crystal & space group & functional & calculated blueshift of the absorption onset from the bandgap [eV] & photon energy at which the direct absorption coefficient reaches 10 μm⁻¹ [eV] & absorption coefficient at 589 nm from direct transitions [per μm] & maximum theoretical PV efficiency for a 0.5-micrometer-thick absorber (direct absorption only) [%] \\
\hline
monoclinic Ca2ZnP2 & P2_1/c, monoclinic & r2SCAN shifted to the HSE06 gap & 0.41 & 2.65 & 0.19 & 14.3 \\